- an isolated pair of neutral S and As atoms, lowest electronic state found, relative to the separate atoms: scalar-relativistic r2SCAN (remark: not checked against measurements) interaction energy (1.1 Å apart) 56.98 eV, interaction energy (1.2 Å apart) 35.72 eV, interaction energy (1.3 Å apart) 21.09 eV, interaction energy (1.4 Å apart) 11.26 eV, interaction energy (1.5 Å apart) 4.818 eV, interaction energy (1.6 Å apart) 0.734 eV
- an isolated pair of neutral Br and Mo atoms, lowest electronic state found, relative to the separate atoms: scalar-relativistic PBE0 (remark: not checked against measurements) interaction energy (0.7 Å apart) 702.0 eV, interaction energy (0.8 Å apart) 437.7 eV, interaction energy (0.9 Å apart) 280.9 eV, interaction energy (1 Å apart) 182.1 eV, interaction energy (1.1 Å apart) 118.4 eV, interaction energy (1.2 Å apart) 77.18 eV
- pair of neutral Xe and Re atoms in vacuum, ΔE = E_pair − ΣE_atom, lowest electronic state identified: scalar-relativistic PBE0 (remark: not checked against measurements) interaction energy (0.4 Å apart) 8615.6 eV, interaction energy (0.45 Å apart) 5973.9 eV, interaction energy (0.5 Å apart) 4289.3 eV, interaction energy (0.6 Å apart) 2373.8 eV, interaction energy (0.7 Å apart) 1370.1 eV, interaction energy (0.8 Å apart) 816.4 eV
- an isolated pair of neutral Be and N atoms, lowest electronic state found, relative to the separate atoms: scalar-relativistic ωB97M-V (remark: not checked against measurements) interaction energy (1.2 Å apart) 0.006 eV, interaction energy (1.3 Å apart) -0.851 eV
- an isolated pair of neutral F and Pt atoms, lowest electronic state found, relative to the separate atoms: scalar-relativistic CCSD(T) (remark: not checked against measurements) interaction energy (0.25 Å apart) 6743.5 eV, interaction energy (0.3 Å apart) 4334.8 eV, interaction energy (0.35 Å apart) 2893.4 eV, interaction energy (0.4 Å apart) 2010.1 eV, interaction energy (0.45 Å apart) 1438.8 eV, interaction energy (0.5 Å apart) 1046.7 eV
- pair of neutral Zr and Rh atoms in vacuum, ΔE = E_pair − ΣE_atom, lowest electronic state identified: scalar-relativistic MP2 (remark: not checked against measurements) interaction energy (1 Å apart) 180.2 eV, interaction energy (1.1 Å apart) 106.1 eV, interaction energy (1.2 Å apart) 61.57 eV, interaction energy (1.3 Å apart) 34.12 eV
- pair of neutral Mg and Rb atoms in vacuum, ΔE = E_pair − ΣE_atom, lowest electronic state identified: scalar-relativistic r2SCAN (remark: not checked against measurements) interaction energy (0.5 Å apart) 935.8 eV, interaction energy (0.6 Å apart) 542.0 eV, interaction energy (0.7 Å apart) 321.1 eV, interaction energy (0.8 Å apart) 201.8 eV, interaction energy (0.9 Å apart) 134.9 eV, interaction energy (1 Å apart) 94.45 eV
- pair of neutral Ne and Re atoms in vacuum, ΔE = E_pair − ΣE_atom, lowest electronic state identified: scalar-relativistic CCSD(T) (remark: not checked against measurements; lacks spin-orbit coupling, which matters here) interaction energy (0.9 Å apart) 124.7 eV, interaction energy (1 Å apart) 80.44 eV, interaction energy (1.1 Å apart) 52.40 eV, interaction energy (1.2 Å apart) 34.51 eV, interaction energy (1.3 Å apart) 22.54 eV, interaction energy (1.4 Å apart) 14.90 eV
- pair of neutral Sc and Mo atoms in vacuum, ΔE = E_pair − ΣE_atom, lowest electronic state identified: scalar-relativistic r2SCAN (remark: not checked against measurements) interaction energy (1.2 Å apart) 41.71 eV, interaction energy (1.3 Å apart) 24.68 eV, interaction energy (1.4 Å apart) 13.88 eV, interaction energy (1.5 Å apart) 7.200 eV, interaction energy (1.6 Å apart) 3.299 eV, interaction energy (1.8 Å apart) -0.466 eV
- pair of neutral C and Ba atoms in vacuum, ΔE = E_pair − ΣE_atom, lowest electronic state identified: scalar-relativistic PBE0 (remark: not checked against measurements) interaction energy (0.15 Å apart) 10860.0 eV, interaction energy (0.2 Å apart) 6249.7 eV, interaction energy (0.25 Å apart) 3861.2 eV, interaction energy (0.3 Å apart) 2543.7 eV, interaction energy (0.35 Å apart) 1771.1 eV, interaction energy (0.4 Å apart) 1279.2 eV
- pair of neutral Ni and Kr atoms in vacuum, ΔE = E_pair − ΣE_atom, lowest electronic state identified: scalar-relativistic CCSD(T) (remark: not checked against measurements) interaction energy (1.4 Å apart) 16.27 eV, interaction energy (1.5 Å apart) 10.14 eV, interaction energy (1.6 Å apart) 6.255 eV, interaction energy (1.8 Å apart) 2.524 eV, interaction energy (2.2 Å apart) 0.581 eV, interaction energy (2.4 Å apart) 0.315 eV
- an isolated pair of neutral Nb and Te atoms, lowest electronic state found, relative to the separate atoms: scalar-relativistic LDA (remark: not checked against measurements) interaction energy (0.35 Å apart) 8333.6 eV, interaction energy (0.4 Å apart) 5712.4 eV, interaction energy (0.45 Å apart) 4091.8 eV, interaction energy (0.5 Å apart) 3041.1 eV, interaction energy (0.6 Å apart) 1751.4 eV, interaction energy (0.7 Å apart) 1018.6 eV
- an isolated pair of neutral Ni and Mo atoms, lowest electronic state found, relative to the separate atoms: scalar-relativistic LDA (remark: not checked against measurements) interaction energy (2 Å apart) -3.182 eV, interaction energy (2.2 Å apart) -3.133 eV
- pair of neutral K and W atoms in vacuum, ΔE = E_pair − ΣE_atom, lowest electronic state identified: scalar-relativistic ωB97M-V (remark: not checked against measurements; lacks spin-orbit coupling, which matters here) interaction energy (1.6 Å apart) 12.74 eV, interaction energy (1.8 Å apart) 5.811 eV, interaction energy (2 Å apart) 2.528 eV, interaction energy (2.2 Å apart) 0.827 eV, interaction energy (2.4 Å apart) -0.182 eV, interaction energy (2.6 Å apart) -0.795 eV
- pair of neutral Al and Pb atoms in vacuum, ΔE = E_pair − ΣE_atom, lowest electronic state identified: scalar-relativistic Hartree-Fock (remark: not checked against measurements; lacks spin-orbit coupling, which matters here) interaction energy (1 Å apart) 138.0 eV, interaction energy (1.1 Å apart) 89.51 eV, interaction energy (1.2 Å apart) 59.44 eV, interaction energy (1.3 Å apart) 40.27 eV, interaction energy (1.4 Å apart) 27.68 eV, interaction energy (1.5 Å apart) 19.16 eV
- an isolated pair of neutral Br and La atoms, lowest electronic state found, relative to the separate atoms: scalar-relativistic ωB97M-V (remark: not checked against measurements) interaction energy (1.3 Å apart) 77.57 eV, interaction energy (1.4 Å apart) 52.67 eV, interaction energy (1.5 Å apart) 35.56 eV, interaction energy (1.6 Å apart) 23.28 eV, interaction energy (1.8 Å apart) 8.210 eV, interaction energy (2 Å apart) 0.845 eV
- an isolated pair of neutral Ru and Tl atoms, lowest electronic state found, relative to the separate atoms: scalar-relativistic CCSD(T) (remark: not checked against measurements; lacks spin-orbit coupling, which matters here) interaction energy (1.1 Å apart) 187.2 eV, interaction energy (1.2 Å apart) 122.9 eV, interaction energy (1.3 Å apart) 81.08 eV, interaction energy (1.4 Å apart) 53.43 eV, interaction energy (1.8 Å apart) 8.791 eV, interaction energy (2 Å apart) 2.354 eV
- pair of neutral N and Sc atoms in vacuum, ΔE = E_pair − ΣE_atom, lowest electronic state identified: scalar-relativistic LDA (remark: not checked against measurements) interaction energy (0.35 Å apart) 935.9 eV, interaction energy (0.4 Å apart) 677.4 eV, interaction energy (0.45 Å apart) 505.6 eV, interaction energy (0.6 Å apart) 212.0 eV, interaction energy (0.7 Å apart) 115.6 eV, interaction energy (0.8 Å apart) 61.92 eV
- pair of neutral Si and Pd atoms in vacuum, ΔE = E_pair − ΣE_atom, lowest electronic state identified: scalar-relativistic Hartree-Fock (remark: not checked against measurements) interaction energy (1.1 Å apart) 61.10 eV, interaction energy (1.2 Å apart) 37.19 eV, interaction energy (1.3 Å apart) 22.61 eV, interaction energy (1.4 Å apart) 13.59 eV, interaction energy (1.5 Å apart) 7.941 eV, interaction energy (1.6 Å apart) 4.372 eV
- pair of neutral Na and I atoms in vacuum, ΔE = E_pair − ΣE_atom, lowest electronic state identified: scalar-relativistic MP2 (remark: not checked against measurements) interaction energy (0.6 Å apart) 657.5 eV, interaction energy (0.7 Å apart) 410.2 eV, interaction energy (0.8 Å apart) 255.6 eV, interaction energy (0.9 Å apart) 158.6 eV, interaction energy (1 Å apart) 100.0 eV, interaction energy (1.1 Å apart) 64.88 eV
- pair of neutral Nb and In atoms in vacuum, ΔE = E_pair − ΣE_atom, lowest electronic state identified: scalar-relativistic ωB97M-V (remark: not checked against measurements) interaction energy (1.4 Å apart) 45.35 eV, interaction energy (1.5 Å apart) 30.53 eV, interaction energy (1.6 Å apart) 20.53 eV, interaction energy (1.8 Å apart) 9.008 eV, interaction energy (2 Å apart) 3.484 eV, interaction energy (2.2 Å apart) 0.509 eV
- pair of neutral C and Sn atoms in vacuum, ΔE = E_pair − ΣE_atom, lowest electronic state identified: scalar-relativistic MP2 (remark: not checked against measurements) interaction energy (1.6 Å apart) -0.603 eV, interaction energy (1.8 Å apart) -2.265 eV
- an isolated pair of neutral Be and Os atoms, lowest electronic state found, relative to the separate atoms: scalar-relativistic ωB97M-V (remark: not checked against measurements; lacks spin-orbit coupling, which matters here) interaction energy (0.7 Å apart) 158.7 eV, interaction energy (0.8 Å apart) 94.61 eV, interaction energy (0.9 Å apart) 57.15 eV, interaction energy (1 Å apart) 35.33 eV, interaction energy (1.1 Å apart) 21.93 eV, interaction energy (1.2 Å apart) 13.64 eV
- pair of neutral Mn and Se atoms in vacuum, ΔE = E_pair − ΣE_atom, lowest electronic state identified: scalar-relativistic CCSD(T) (remark: not checked against measurements; less sure, as one determinant describes the pair poorly) interaction energy (1.1 Å apart) 68.07 eV